First-principles data

Fe4VSe5 (P2_1/c); r2SCAN+rVV10; average volume per atom: 20.9 Å^3/atom